Crystal  Symmetry  Case  Functional  Remark  Result
amorphous In-Ga-Zn-O (In:Ga:Zn = 2:1:2)  -  In atom (bonded to 4 O and 1 H; to 5 O without the defect; 2.17 Å from the defect) at an O vacancy holding two H (charge +2; as one H on metal and a hydroxyl; the missing O was bonded to 1 In, 1 Ga and 1 Zn; nearest metals Ga at 1.7 Å, In at 2.3 Å, Zn at 2.4 Å, In at 3.3 Å and Zn at 3.4 Å)  LAK on r2SCAN geometries  such values missed their lab check, which had only other elements; a learned potential made the glass  C_Q (e²qQ/h) of ¹¹⁵In -262 MHz
the reaction N2H4* → 2 NH2* on Mo(110) precovered with 12.5 CO per nm²  -  1.12 nm² cell  rev-vdW-DF2  not checked against measurements  ΔE_r (each adsorbed species calculated separately) -1.43 eV
reaction Ru(hfac)(a) + H(a) → Ru(a) + Hhfac(a) on Ru(0001)  -  Hhfac: hexafluoroacetylacetone (enol), hfac: hexafluoroacetylacetonate  rev-vdW-DF2  the barrier may be far too high, as the path may not begin at the reactant's lowest pose; an earlier saddle may be higher  Ru-O bond length in the transition state (breaking bond) 2.65 Å; q_Bader(ads) at the TS -1.16 e
reaction MoF₆(g) + 7/2 SiH₂I₂(g) → MoSi₂(cr) + 3/2 SiF₄(g) + 7 HI(g)  -  -  ωB97M(2) with measured sublimation enthalpies and rev-vdW-DF2's formation energy of the solid  the same calculation in ωB97M-V missed its lab check  reaction enthalpy ΔH at T = 298 K -5.44 eV
Al(acac)Cl adsorbed on Al/Cu-terminated η2-CuAl(001) (axes b < c < a)  -  acac: acetylacetonate  RPBE//rev-vdW-DF2  the same calculation in rev-vdW-DF2 missed its lab check  formation energy with Al(s), CH₄(g), H₂O(g), HCl(g) and H₂(g) as reference species 2.79 eV
amorphous GaZnO_x (Ga/Zn = 1/5)  -  Zn atom (bonded to 4 O; to 3 O without the defect; 2.54 Å from the defect) at interstitial H (charge +1; as a hydroxyl; nearest metals Zn at 2.4 Å, Zn at 2.5 Å, Zn at 2.6 Å, Zn at 2.6 Å and Ga at 2.8 Å)  LAK on r2SCAN geometries  such values missed their lab check; a learned potential made the glass  ⁶⁷Zn quadrupolar coupling constant C_Q 28.0 MHz
TiTaN₂  #141  migration of the fluorine interstitial, at the highest saddle for diffusion in three dimensions, F next to 1 Ti and 1 Ta and 2 N, host N displaced off the lattice sites  r2SCAN meta-GGA  the real crystal is probably full of vacancies, unlike this ideal one  lower local-mode energy ħω_⊥ of fluorine transverse to the path (frozen host) 68 meV; higher F vibrational frequency ħω normal to the jump path in a rigid host lattice 81 meV
hydroxylated monoclinic HfO₂(1̄11) with 2.3 terminal OH, 2.3 bridging OH and 2.3 H₂O per nm²  -  reaction O-H* + SiH3(NiPr2) → O-SiH3* + HNiPr2 (first ligand exchange), 1.31 nm² cell  r2SCAN+rVV10  -  d(H–N) at the TS (bond formed) 1.35 Å; d(Si–O) at the TS (bond formed) 2.59 Å; R(O-H) in the transition-state geometry, bond broken 1.17 Å; R(Si-N) in the transition-state geometry, bond broken 1.86 Å; lower bound on the imaginary vibrational wavenumber of the transition state 795 cm^-1